Calculations on ordered AlAs0.5Sb0.5 [R3m, No. 160] with PBEsol+D3(BJ) yield a calculated band gap of 0.43 eV.
Calculations on vacancy-ordered double perovskite rubidium hexabromostannate with GGA-PBEsol yield a volume of 33.5 Å³ per atom.
With LAK, we obtain for Hg2AsCl [P3m1] a volume of 32.6 Å³ per atom.
Calculations on In2SeS [P-6m2] (+1.6% biaxial strain in the (0001) plane) with PBE+D3 yield an energy relative to the unstrained cell of 3.538 meV/atom and a mean in-plane stress, positive in tension of 1.213 GPa.
With r²SCAN, we obtain for zirconium nitride [P63/mmc, No. 194] a density of states within about 0.2 eV of the Fermi level of 0.263 states/eV per atom.
With GGA-PBEsol, we obtain for ordered FeSe0.75Te0.25 [Pmm2, No. 25] (+2% biaxial strain in the (001) plane) a volume of 15.8 Å³ per atom.
Calculations on scandium gallium aluminum nitride (ScGa2Al3N6) [Cm, No. 8] with GGA-PBEsol yield a mean electron mass of 0.29 electron masses.
With HSE06@PBE, we obtain for strontium zirconium tin oxide (Sr2ZrSnO6) [P4/mmm, No. 123] a calculated band gap of 4.08 eV.
Calculations on copper platinum iron oxide (CuPt2FeO4) [C2/m, No. 12] (+3% biaxial strain in the (010) plane) with GGA-PBE yield a volume of 11.6 Å³ per atom.
With PBE0, we obtain for barium calcium hafnium oxide (BaCaHf2O6) [P4mm, No. 99] (P4mm order with 67% unlike pairs) (remark: doubtful: it includes the strain energy of another functional's geometry) an energy relative to the I4mm order of -0.229 meV/atom.
Calculations on IrCoAl2 intermetallic [I4/mmm, No. 139] with revPBE yield a volume of 13.0 Å³ per atom.
With GLLB-SC, we obtain for ordered MgSe0.75Te0.25 [P3m1, No. 156] (+1.6% uniaxial strain along [1-100]) a calculated band gap of 3.47 eV.